Si(100)-(2×1) slab fully F-capped at the dimers, one F per dimer atom, etch step (*Si)GeF3 + *Si-F → *Si + *Si + GeF4(g) (GeF4 leaving, with a neighbour's F; once the site has reacted with 2 F2; Ge in place of the reacting Si atom), 1.18 nm² cell / r²SCAN+rVV10 (remark: this method missed its lab check on barriers) / ΔE‡: 2.48 eV / reverse barrier height referenced to the adsorbed products: 0.48 eV / effective activation energy Ea,eff (largest uphill climb from any state to a later one, desorption included): 2.53 eV
methylated amorphous SiO2 (a model of SiOCH), with 2.8 Si-CH3 and 1.4 OH per nm², reaction O-H* + SiH2(NEt2)2 → O-SiH2(NEt2)* + HNEt2 (SiH2(NEt2)2 = bis(diethylamino)silane), 1.45 nm² cell / rev-vdW-DF2//r²SCAN+rVV10 (remark: r2SCAN+rVV10 missed its lab check on barriers; a higher saddle may lie on the way; one patch of a glass that a learned potential made; the slab may have a lower form) / activation barrier relative to the adsorbed state: 0.41 eV / ETS relative to the separated reactants: -0.55 eV